Simulation summary

We ran HSE06 ΔSCF on r2SCAN geometries on an O atom (of a hydroxyl; neighbours Zn at 1.98 Å (which has 5 O), In at 2.23 Å (5 O), In at 2.38 Å (6 O); H at 0.973 Å; 0.97 Å from the defect) at interstitial H (charge -1; as a hydroxyl; nearest metals Zn at 2.4 Å, In at 2.6 Å, In at 2.6 Å, In at 3.0 Å and In at 3.0 Å) in a-InGaZnO (In:Ga:Zn = 4:2:3) (remark: a learned potential made the glass; it may ionize in a larger cell; metals trap two of the electrons, and in HSE06 such forms are almost never as stable as charge +1; includes a lasting rearrangement of the glass; without the cell's charged background, about 0.2 eV higher per unit of positive charge) and found that its O 1s core-level binding energy shift relative to the O average in the defect-free film is 1.24 eV.